a-InGaZnO$_4$ (low density, 5.53 g/cc), In atom (neighbours O at 2.12, 2.16, 2.18, 2.22 and 2.33 Å; nearest metal Ga at 2.97 Å; 5.89 Å from the defect) at an O vacancy (charge +1; the missing O was bonded to 1 Ga and 2 Zn; nearest metals Ga at 1.8 Å, Zn at 1.9 Å, Zn at 2.2 Å, Zn at 3.2 Å and Zn at 3.5 Å) | HSE06 on r2SCAN geometries (remark: a learned potential made the glass; this form is never the stable one in HSE06) | local s spin magnetization inside the PAW sphere: 0.027 electrons | p component of the local spin magnetization in the PAW sphere: 0.024 electrons | d-orbital spin population in the atom's PAW sphere: 0.014 electrons